Computed values

Calculations on SiBr2I2 on the Si-terminated (021) facet of TiSi2 in the C49 structure (axis convention a < c < b) with r²SCAN+rVV10//rev-vdW-DF2 (remark: the same calculation in rev-vdW-DF2 missed its lab check on binding energies; some starts fell apart, so it may be short-lived) yield an adsorption free energy in the harmonic approximation at 200 °C and 10 Pa of 0.82 eV, an adsorption free energy in the harmonic approximation at 300 °C and 10 Pa of 1.09 eV and an adsorption free energy in the harmonic approximation at 400 °C and 10 Pa of 1.36 eV.
Calculations on TiCpCl3 adsorbed on Al-terminated γ-TiAl(110) with rev-vdW-DF2 (remark: this method missed its lab check on binding energies) yield an adsorption free energy in the harmonic approximation at 200 °C and 10 Pa of 0.36 eV, an adsorption free energy in the harmonic approximation at 300 °C and 10 Pa of 0.61 eV and an adsorption free energy in the harmonic approximation at 400 °C and 10 Pa of 0.87 eV.